Cu$_{2}$ScTe$_{4}$Y in P2/m, #10 / PET-OMat-S (machine-learned potential) / incompressibility: 42 GPa
CsInO2 in R-3m / DFT (PBEsol) / incompressibility: 93 GPa
K2C4N4IBr in C2/m / PET-OMAD-S (machine-learned potential) / incompressibility: 11 GPa
FeSbY$_{3}$ in Pm$\bar{3}$m, #221 / PET-OMat-S (machine-learned potential) / incompressibility: 52 GPa
Sr5CaAg4In2 in C2/m / PET-OMat-S (machine-learned potential) / incompressibility: 29 GPa
CaLa$_{2}$Ru in R$\bar{3}$m, #166 / PET-OMat-S (machine-learned potential) / incompressibility: 21 GPa
Mg$_{3}$S$_{8}$Si$_{2}$Zn in R$\bar{3}$m, #166 / PET-OMat-S (machine-learned potential) / incompressibility: 78 GPa
AsGa$_{4}$PSb$_{2}$ in Pmm2, #25 / vdW-DF3-opt2 / incompressibility: 57 GPa
Pt$_{3}$Ti$_{5}$ in P4/mmm, #123 / DFT (PBEsol) / incompressibility: 181 GPa
CHfNTi in I$\bar{4}$m2, #119 / MACE-MPA-0 (machine-learned potential) / incompressibility: 272 GPa
AsGa$_{6}$N$_{2}$P$_{2}$Sb in P1, #1 / DFT (PBEsol) / incompressibility: 91 GPa
AlF$_{4}$In$_{3}$O$_{4}$ in P3m1, #156 / r2SCAN meta-GGA / incompressibility: 125 GPa
Zr2CuP in Amm2 / DFT (PBEsol) / incompressibility: 158 GPa
O$_{2}$RbY in P6$_{3}$/mmc, #194 / PET-OMat-S (machine-learned potential) / incompressibility: 77 GPa
Ag$_{2}$GeSSe$_{3}$Zn in Cm, #8 / PET-OMAD-S (machine-learned potential) / incompressibility: 59 GPa
Ag2CuAl4 in P4/mmm / DFT (PBEsol) / incompressibility: 102 GPa
Ge$_{2}$Ir in Fm$\bar{3}$m, #225 / DFT (PBEsol) / incompressibility: 157 GPa
Lu$_{4}$O$_{4}$S$_{3}$ in Amm2, #38 / DFT (PBEsol) / incompressibility: 108 GPa
MgTaCu2 in Fm-3m / PET-OMAD-S (machine-learned potential) / incompressibility: 134 GPa
TaTi2SiC4 in P3m1 / HSEsol / incompressibility: 205 GPa
C$_{4}$Cr$_{2}$SiV in P3m1, #156 / DFT (PBEsol) / incompressibility: 223 GPa
CaCdYZn in P4mm, #99 / PET-OMat-S (machine-learned potential) / incompressibility: 42 GPa
Pb$_{7}$Se$_{4}$Te$_{3}$ in R3m, #160 / MACE-MPA-0 (machine-learned potential) / incompressibility: 41 GPa
Cd$_{4}$S$_{2}$Se$_{3}$Zn in R3m, #160 / PET-MAD-S 1.6 (machine-learned potential) / incompressibility: 54 GPa
C$_{2}$MoN$_{4}$Nb$_{4}$W in Cm, #8 / HSE06 hybrid DFT / incompressibility: 358 GPa
PdV in Pmma, #51 / DFT (PBEsol) / incompressibility: 219 GPa
BaO$_{3}$PbPt in C2/m, #12 / DFT (PBEsol) / incompressibility: 90 GPa
Ba$_{3}$S$_{4}$Sn in Pmm2, #25 / PET-OMAD-S (machine-learned potential) / incompressibility: 42 GPa
Ag$_{4}$As$_{3}$Ba$_{2}$Ca$_{2}$P in Cm, #8 / DFT (PBEsol) / incompressibility: 58 GPa
Ca4HgO5 in I4/m / DFT (PBEsol) / incompressibility: 117 GPa
CsAuH3 in I4/mmm / optPBE-vdW / incompressibility: 14 GPa
AlInO$_{3}$ in R3c, #161 / DFT (PBEsol) / incompressibility: 181 GPa